| crystal | symmetry | case | method | result |
|---|---|---|---|---|
| monoclinic Hf<sub>2</sub>IrSi<sub>2</sub> (hafnium iridium silicide) | C2/m, monoclinic | at 2 GPa | DFT-r2SCAN | distance from Hf to its farthest first-shell neighbor 3.429 Å; volume strain ε<sub>V</sub> -1.000 % |
| triclinic ordered Hf<sub>3</sub>Te<sub>0.75</sub>S<sub>0.25</sub> | P1, triclinic | +2.4% biaxial strain in the (001) plane | DFT-r2SCAN | distance from Hf to its farthest first-shell neighbor 3.665 Å; ε<sub>zz</sub> (z normal to the (001) plane) -1.645 % |
| monoclinic Rb<sub>2</sub>Ag<sub>2</sub>HfTe<sub>4</sub> (rubidium silver hafnium telluride) | C2/m, monoclinic | +2% biaxial strain in the (001) plane | DFT-r2SCAN | distance from Hf to its farthest first-shell neighbor 2.980 Å; ε<sub>zz</sub> (z normal to the (001) plane) -1.498 % |
| orthorhombic CeCuHf<sub>2</sub>N<sub>4</sub> (cerium copper hafnium nitride) | Cmcm, orthorhombic | +1.6% biaxial strain in the (001) plane | DFT-PBEsol | distance from Hf to its farthest first-shell neighbor 2.327 Å; ε<sub>zz</sub> (z normal to the (001) plane) -0.894 % |
| ScAgHfS4 | Imma | -2% uniaxial strain along [010] | DFT-HSE06 | distance from Hf to its farthest first-shell neighbor 2.553 Å; average strain perpendicular to the loading direction 0.654 % |
| monoclinic HfZr<sub>2</sub>Pd<sub>4</sub>As<sub>4</sub> (hafnium zirconium palladium arsenide) | Pm, monoclinic | +1.5% uniaxial strain along [001] | DFT-r2SCAN | distance from Hf to its farthest first-shell neighbor 3.224 Å; average strain perpendicular to the loading direction -0.501 % |
| HfZr2TiTe8 | P2/m | at 8 GPa | r2SCAN+D3(BJ) | distance from Hf to its farthest first-shell neighbor 2.796 Å; volume strain ε<sub>V</sub> -15.55 % |
| monoclinic Hf<sub>2</sub>Te (hafnium telluride) | C2/m, monoclinic | +1% biaxial strain in the (001) plane | DFT-r2SCAN | distance from Hf to its farthest first-shell neighbor 3.789 Å; ε<sub>zz</sub> (z normal to the (001) plane) -0.720 % |